| Crystal | Space group | Case | Method | Remark | Surface energy γ [J/m²] |
|---|---|---|---|---|---|
| MgNiMnF₆ | #113 | (103) face | r2SCAN+U | - | 0.77 |
| ScTe₄ | #124 | (100) face | r2SCAN+rVV10 | perhaps lowered by a distortion | 0.30 |
| PaB12 | P63/mmc | (11-24) surface | r²SCAN | - | 2.49 |
| YBeSi | #194 | (112̄8) face | PBEsol | - | 1.78 |
| ZrNb2SbTe6 | I4/mmm | (112) surface | r2SCAN+rVV10 | - | 0.82 |
| La2RhIrO6 | C2/m | (101) surface | r²SCAN | - | 1.43 |
| Ta₈MoGa₂Sn | #131 | (100) face | r²SCAN | - | 2.35 |
| kagome Fe3Sn2 | R-3m | (0001) surface | r²SCAN | - | 0.94 |